formula & space group & functional & remark & mean distance from the Cl site to its 7 nearest neighbours [Å] \\
\hline
Li$_{4}$H$_{3}$O$_{3}$Cl & P2$_{1}$/m, monoclinic & DFT-PBE & doubtful & 2.528 \\